Q: What does DFT-HSE06 give for Ge2 Si3 Sn1 (space group #119) (-3.6% uniaxial deformation along [001], cell otherwise fixed)?
A: The computed smallest direct gap is 0.640 eV, the energy relative to the unstrained cell is 12.92 meV/atom and the uniaxial stress, positive in tension is -5.002 GPa.

Q: What does DFT-r2SCAN give for In2Ga5Sb4As3 (space group Cm)?
A: The mean distance from the Sb site to its 4 nearest neighbours is 2.682 Å.

Q: What does DFT-r2SCAN give for Al2 Ga1 N3 (space group #156) ((0001) biaxial strain, ε = +1%)?
A: The lattice constant a is 3.152 Å, the lattice constant c is 7.618 Å, the density is 4.198 g/cm³, the mean distance to the nearest neighbour is 1.902 Å, the shortest distance from Ga to its first shell of neighbours is 1.942 Å and the longest distance from Ga to its first shell of neighbours is 1.963 Å.

Task: estimate the DFT-r2SCAN result for O6 Pb1 Ra1 Se1 (space group #149) (at the lattice parameters of RaPbTeO₆) (remark: without LO-TO splitting).
Answer: highest zone-center phonon 631 cm-1

Q: What does LDA (VWN) give for ordered CsYS₁.₅Te₀.₅ (space group #156) ((0001) biaxial strain, ε = -4.5%)?
A: The computed band gap is 0.2 eV.

Q: What does DFT-PBEsol give for As2 Mg1 Sn2 (space group #12)?
A: The density of states within about 0.4 eV of the Fermi level is 0.281 states/eV per atom.

Q: What does DFT-r2SCAN give for As1 O5 Ta1 (space group #129) (-3.6% [110] uniaxial strain)?
A: The computed smallest direct gap is 4.859 eV.

Q: What does DFT-HSE06 give for Ba1 Bi1 Rb1 (space group #194)?
A: The computed smallest direct gap is 0.429 eV.